Simulation summary

crystal	symmetry	case	method	calculated E_gap [eV]
Mg₃Cd₃S₄Se₂	P3m1	(0001) in-plane biaxial strain of +3%	HSE06	2.41
CuNi2Se4	C2/m	on the lattice of CuFe2Se4	LDA	0.00
C₁₀H₂₂MgN₄O₁₆P₄	P-1	at 8 GPa	r²SCANh	5.29
RbNiO₆I	P312	at 6 GPa	r2SCAN	1.76
Pb₃CdSe₄	I4/mmm	-	HSE06	0.47
CuSbN₂	I-42d	-	r2SCAN	0.00
V₂S₅	P2₁/m	+1% axial strain along [010] at fixed cross-section	r²SCAN+D3(BJ)	0.00
ScPTe	P4/nmm	-	SCAN+rVV10	0.00
CH8N4O4Te	P-1	-1% biaxial strain in the (100) plane	RS-DDH	6.09
InCuS	Pnma	-	HSE06	0.48
C₁₄H₁₆Cu₂N₈S₄	P-1	-	HSE06+D3(BJ)	2.21
Zr₄C₂NO	Imma	-	HSE06	0.00
Rb5CuO2Te	P4/mmm	on the lattice of Cs5CuO2Te	HSE06	1.87
Ru₇Al	I4/mmm	-	HSE12	0.00
TiMn2Te6	C2/m	-	PBEsol+DMFT	0.00
C8H6N2O2S4	P-1	at 6 GPa	HSE06+D3	1.30